Computed values

WMnB8 (P2/m) / PBE / calculated band gap: 0.00 eV